We ran optB88-vdW on rev-vdW-DF2 geometries on an ordered monolayer of the alkene C14H28 (Si-H* + R-CH=CH2 → Si-CH2CH2R*, R = dodecyl) on H–Si(111) (one H on each surface Si) (3.91 molecules per nm², 2 per cell) (remark: not checked against measurements) and found that its average reaction energy per adsorbate (uncoated surface and gas as reference, negative = favourable) is -2.77 eV.